A cadmium atom occupying a zirconium lattice site (CdZr) in t-ZrO<sub>2</sub> was studied in HSE06, where its minimum Cd–O interatomic distance in charge state 0 equals 2.20 Å, its off-center displacement of Cd (charge state 0) equals 0.12 Å, its minimum Cd–O interatomic distance in charge state -2 equals 2.22 Å and its off-center displacement of Cd (charge state -2) equals 0.00 Å.